| Formula | Symmetry | System | Functional | Remark | Energy of the cheapest swap of two unlike atoms [eV] |
|---|---|---|---|---|---|
| D022 TiAl3 | - | - | DFT (r2SCAN) | - | 2.07 |
| Y5MgAl3 | P63/mcm, hexagonal | - | DFT (r2SCAN) | - | 0.44 |
| AgRuTe4 | P2/m, monoclinic | elements: metals | DFT (r2SCAN) | another defect is cheaper | 1.28 |
| Ni8Si | I4/mmm, tetragonal | - | DFT (r2SCAN) | - | 0.11 |
| FeCo2 | P4/mmm, tetragonal | - | DFT (r2SCAN) | - | 0.06 |
| Mn3Co4Ge | P4/mmm | elements: metals | DFT (r2SCAN) | - | -0.06 |
| Mg6Ge2Si | Immm | - | DFT (r2SCAN) | - | 0.00 |
| Ni2MnSe3 | P21/m, monoclinic | - | r2SCAN+rVV10 | - | 0.63 |
| Mn4Ru3Ga2 | P-1, triclinic | - | DFT (r2SCAN) | - | 0.25 |
| In2Te | P-3m1, trigonal | - | r2SCAN+rVV10 | - | 0.71 |
| double perovskite Ca2InTaO6 | - | - | DFT (r2SCAN) | - | 1.13 |
| CuHg2GaSe4 | I-42m, tetragonal | - | r2SCAN+rVV10 | - | 0.06 |